DFT results

We ran ωB97M-V//ωB97X-D3(BJ) on the gas-phase dissociation TeH(iPr) → TeH + iPr (remark: not checked against measurements) and found that its BDE at 0 K is 2.00 eV.
When TiBr3 on Al-terminated γ-TiAl(110) is calculated with detailed balance with unit sticking on rev-vdW-DF2 (remark: this method missed its lab check on binding energies), the log₁₀ of the desorption rate coefficient in s⁻¹ at 200 °C is -11.7, the log₁₀ of the desorption rate coefficient in s⁻¹ at 300 °C is -6.6 and the log₁₀ of the desorption rate coefficient in s⁻¹ at 400 °C is -3.1.